Calculated properties

formula	symmetry	case	theory	remark	result
Ca2TiO4	Pbam	-	HSE06+BSE	-	binding energy of the lowest direct exciton 0.948 eV; energy of the lowest bright exciton 3.607 eV; refractive index at 589 nm with excitons 2.152
FeNi5Ga2	I4/mmm	-	r²SCAN	doubtful: the cell and its end members may not have kept one structure	energy of mixing from Fe3Ga and Ni3Ga in the Pm-3m structure 14.57 meV/atom
Ti3S4Se2	P3m1, no. 156	-	rSCAN	-	density of states within about 0.2 eV of the Fermi level 0.184 states/eV per atom
Cs4BaSr3Bi4	I-42m	+1.6% biaxial strain in the (001) plane, other dimensions held	GGA-PBEsol	-	energy relative to the unstrained cell 2.262 meV/atom; mean in-plane stress, positive in tension 0.443 GPa
ordered PbSbO2I0.5Br0.5	Pm, no. 6	-	mBEEF	-	volume 25.3 Å³/atom
ZrPtRuZn	F-43m, no. 216	-	GGA-PBEsol	-	lowest optical phonon at the zone centre (negative if imaginary) 156.0 cm⁻¹
ordered In0.5Ga0.5P0.75Sb0.25	R3m, no. 160	-	SG4	-	volume 24.7 Å³/atom
Ca2RhCuGa	Imm2, no. 44	at 2 GPa	r²SCAN	-	longest distance from Ca to its first shell of neighbours 3.539 Å; change in volume -2.861 %